First-principles data

- PZT 50/50 (R3m), iridium substituting for lead (IrPb), lattice site of multiplicity 3 and Wyckoff letter a, bonded to 9 O, bond lengths averaging 2.77 Å: r2SCAN with HSE06 band edges (remark: a lower state may be missing; spin-orbit coupling matters here, and is left out; less sure for a partly filled d or f shell; a charge may not be stable; the host's gap is unsure) (2+/+) CTL above the VBM 1.33 eV, (2+/+) CTL below the CBM 2.55 eV, (+/0) CTL above the VBM 1.48 eV, (+/0) CTL below the CBM 2.40 eV
- fluorite calcium fluoride, potassium substituting for calcium (KCa): HSE06 (remark: the host's gap may be too narrow; not checked against measurements) (+/0) CTL above the VBM 0.71 eV, (+/0) CTL below the CBM 8.73 eV, (0/-) CTL above the VBM 1.07 eV, (0/-) CTL below the CBM 8.37 eV
- an extra Mo atom in amorphous SiO2 of low density, mean over cells' lowest sites: r2SCAN+rVV10 on r2SCAN geometries (remark: not checked against measurements; the glass is a bond-switching model) (2+/+) CTL above the VBM 2.36 eV, (+/0) CTL above the VBM 3.59 eV
- normal spinel magnesium aluminate, tin substituting for aluminum (SnAl): G₀W₀@r2SCAN + r2SCAN relaxation energies (remark: the host's gap may be too narrow; not converged with the cell's size; not checked against measurements) (+/-) CTL above the VBM 6.37 eV
- HfZrO4 (Pc), interstitial N, net spin 1 μB at charge +2 and 0 μB at charge +1, in a metastable form at charge +1: HSE06 (2+/+) CTL above the VBM 1.56 eV, (2+/+) CTL below the CBM 4.06 eV
- MgZnO2 (Pmc21), interstitial K, an ordered alloy: HSE06 + a hydrogenic model with r2SCAN's band mass (remark: a lower state may be missing; the host's gap may be too narrow; this method missed its lab check) (+/0) CTL above the VBM 3.78 eV, (+/0) CTL below the CBM 0.08 eV
- O_i defect in amorphous In-Zn oxide, cation ratio In:Zn = 2:1, site whose relaxed geometry at charge 0 is a peroxide anion, cation neighbors In at 2.11 and 2.23 Å for one O, Zn at 1.97 Å and In at 2.20 Å for its partner: HSE06 (remark: a learned potential made the glass; not checked against measurements, and a related check on crystals missed; one site in one model; includes a lasting rearrangement of the glass) (0/2-) CTL above the VBM 1.23 eV
- gallium nitride, arsenic–arsenic defect pair (AsN–AsN), total magnetic moment 1 μB for q = +1 and 0 μB for q = 0: DD-r2SCAN (+/0) CTL above the VBM 1.43 eV, (+/0) CTL below the CBM 2.26 eV
- wurtzite AlN (P63mc), Au on Al's site, net spin 1 μB at charge -1 and 0 μB at charge -2: HSE06 (-/2-) CTL above the VBM 2.74 eV, (-/2-) CTL below the CBM 2.85 eV
- rhombohedral perovskite lanthanum aluminate, palladium interstitial defect (Pd_i): HSE06 (remark: a lower state may be missing; less sure for a partly filled d or f shell; r2SCAN misplaces the host's 4f levels; the host's gap may be too narrow; this method missed its lab check) (2+/+) CTL above the VBM 2.73 eV, (2+/+) CTL below the CBM 2.75 eV, (+/0) CTL above the VBM 3.49 eV, (+/0) CTL below the CBM 1.99 eV
- 4H-silicon carbide, chlorine–gallium defect pair (ClC–GaSi), energetically preferred configuration in each charge state: HSE06 (remark: not checked against measurements) (+/0) CTL above the VBM 2.44 eV, pressure coefficient of ε(+1/0) − EV 5 meV/GPa, pressure derivative of the (+1/0) level depth below the conduction-band minimum -3 meV/GPa
- bixbyite indium oxide (Ia-3), cobalt substituting for indium (CoIn), In site with 6 O ligands, mean bond length 2.18 Å, net spin moment 1 μB when the charge is +1 and 2 μB when it is 0, metastable geometry at charge 0: HISS (remark: a lower electronic state was found; this method missed its lab check) (+/0) CTL above the VBM 1.26 eV, (+/0) CTL below the CBM 2.29 eV
- tetragonal rutile tin dioxide, sulfur substituting for oxygen (SO), net magnetization 0 μB (q = +2), 1 μB (q = +1), metastable geometry for q = +2: DD-r2SCAN (remark: one charge is never the lowest (negative U)) (2+/+) CTL above the VBM 1.53 eV, (2+/+) CTL below the CBM 2.46 eV
- added Co atom in a-TiSi2O6, energetically preferred site of each cell, arithmetic mean over cells: r2SCAN+rVV10 on r2SCAN geometries (remark: not checked against measurements; a learned potential made the glass; charge or spin leaves the guest in some cells) (2+/+) CTL above the VBM 2.36 eV, (+/0) CTL above the VBM 3.20 eV
- HfO2 (Pca21), N on O's site, on the O site with 3 Hf neighbours at a mean 2.10 Å, net spin 1 μB at charge 0 and 0 μB at charge -1, in a metastable form at charge -1: HISS (remark: this method missed its lab check) (0/-) CTL above the VBM 3.04 eV, (0/-) CTL below the CBM 3.93 eV
- ordered In0.5Al0.5P (P-4m2), oxygen interstitial defect (O_i): r2SCAN with HSE06 band edges (remark: a lower state may be missing) (0/2-) CTL above the VBM 1.68 eV, (0/2-) CTL below the CBM 0.59 eV